Computed values

With HSE, we obtain for Ta on Hf's site next to interstitial H in HfZrO4 (space group Pc) (polar orthorhombic phase, Hf and Zr in alternate (001) planes, charge -1, spin 1/2, about C1 symmetry, nucleus: Ta with 1 H at 1.82 Å and 7 O at 2.01 to 2.75 Å, part of the defect and with the most spin) (remark: transition-metal guests' couplings missed their lab check; much of the isotropic part may be the PAW potential's error; the PAW potential made test molecules' isotropic parts too large; the orbital term is left out, and may be large; the isotropic part lacks core polarization; in a test radical the isotropic part was over 25% off the all-electron value) an isotropic ¹⁸¹Ta hyperfine coupling a of -333 MHz.
Calculations on Ca on Zr's site next to Ta on Zr's site in monoclinic ZrO2 (space group P21/c) (charge -2, spin 1/2, about C1 symmetry, nucleus: Ta with 7 O at 1.97 to 2.25 Å, part of the defect and with the most spin) with HSE (remark: transition-metal guests' couplings missed their lab check; much of the isotropic part may be the PAW potential's error; the PAW potential made test molecules' isotropic parts too large; the orbital term is left out, and may be large; the isotropic part lacks core polarization; in a test radical the isotropic part was over 25% off the all-electron value) yield an isotropic ¹⁸¹Ta hyperfine coupling a of -432 MHz.